First-principles data

| crystal | symmetry | case | method | remark | result |
|---|---|---|---|---|---|
| rhombohedral LaAlO3 | R-3c | Mg on Al's site next to interstitial H, in its lowest form at each charge | HSEsol | rough, as the host's stress is far from linear; not checked against measurements | lowest principal value of the elastic dipole (positive if it expands the crystal) (charge -2, Fermi level at the valence band top) 6.0 eV; middle principal value of the elastic dipole (positive if it expands the crystal) (charge -2, Fermi level at the valence band top) 21.2 eV; highest principal value of the elastic dipole (positive if it expands the crystal) (charge -2, Fermi level at the valence band top) 29.8 eV |
| rutile titanium(IV) oxide | - | F_O-Mg_Ti pair, charge 0, spin 1/2, about C1 symmetry, nucleus: O with 3 Ti at 1.92 to 2.05 Å, 2.77 Å from the atom with the most spin, mean of 2 alike | PBEsol on HSE06 geometries | this charge is never the stable one | isotropic ¹⁷O hyperfine coupling a -2.33 MHz; axial ¹⁷O hyperfine coupling b (A∥ = a + 2b) -5.04 MHz; quadrupole coupling eQVzz/h of ¹⁷O 1.08 MHz; net spin on the atom (in its Voronoi cell) 0.031 electrons |
| product complex for the gas-phase ligand-exchange reaction HfH₂(CH₃O)₂ + SiH₄ → HfH₃(CH₃O) + SiH₃OCH₃ | - | S = 0 | PBE0-D3(BJ)//ωB97X-D3(BJ) | not checked against measurements | enthalpy at 298 K relative to the separated reactants 37.2 kJ/mol |
| clean (100) surface of germanium with p(2×2) ordering of buckled dimers | - | surface Ge atom (bonded to 4 Ge, and to Al of the adsorbate; 1.6 Å below the adsorbate-free surface's top heavy atom) beside intact adsorbed AlMe3, coverage 0.78 × 10¹⁴ cm⁻² | HSE06 ΔSCF on r2SCAN+rVV10 geometries | its lab check passed, but had no case like this; a 3p hole stands in for the 3d one; at best metastable, as a reacted form is lower | core-level Ge 3d5/2 binding energy (from the vacuum level of the adsorbate-free surface, calibrated to one measured line) 34.06 eV; core-level Ge 3d5/2 binding-energy shift (relative to the substrate's own line) 0.24 eV |